{"compound": "TiFeIn₅", "space_group": "P4/mmm, #123", "method": "r2SCAN meta-GGA", "EFG tensor eigenvalue Vzz for Ti [×10²¹ V/m²]": -1.03, "asymmetry parameter η of the Ti EFG tensor": 0.00, "Ti NQCC (absolute value) [MHz]": 6.16, "highest Ti NQR frequency [MHz]": 1.32, "EFG tensor eigenvalue Vzz for Fe [×10²¹ V/m²]": 1.22, "asymmetry parameter η of the Fe EFG tensor": 0.00}